Calculated properties

| Compound | Case | Functional | Remark | Minimum bond distance r$_{min}$(Co–Co) [Å] | Upper end of the Co–Co bond-length range [Å] | Bond length between surface Co and adsorbate O [Å] |
|---|---|---|---|---|---|---|
| bare Co(0001) | surface Co atom (bonded to 9 Co, and to O of the adsorbate; 0.1 Å above the adsorbate-free surface's top heavy atom; one of 2 alike) beside the adsorbed product of the step OMe* → O* + CH3* (earlier: OMe is adsorbed alone), coverage 1.19 per nm² | r2SCAN+rVV10 | the product may have lower forms | 2.43 | 2.56 | 1.84 |